- In vacancy near the interface of pseudomorphic In0.5Ga0.5As on InP(001), d_int = 0.8 Å in InP (interface #1), 1NN shell: 2 As, 2 P: HISS (remark: one site in one model; shallow levels aren't counted; the defect moves or rebonds away from this site) charge state with minimum formation energy at the In0.5Ga0.5As VBM 3 e, stable charge q at the In0.5Ga0.5As conduction-band edge Fermi level position -3 e
- Ga on As's site near the interface of Al2O3 on cation-terminated In0.5Ga0.5As(001), 4.7 Å into the In0.5Ga0.5As from interface 2, the lower cation-terminated (001) face of In0.5Ga0.5As against Al2O3, at a site bonded to 2 Ga + 2 In: r²SCAN (remark: one site in one model; shallow levels aren't counted) charge state with minimum formation energy at the In0.5Ga0.5As VBM 0.00 e, stable charge q at the In0.5Ga0.5As conduction-band edge Fermi level position -1 e